Computed values

[r²SCAN+rVV10] B2H6 adsorbed at the bare (0001) face of α-Al2O3, molecularly adsorbed at 0.73 per nm²: shortest bond from adsorbate H to surface Al = 1.90 Å, largest change in B-H bond length on adsorption = 0.037 Å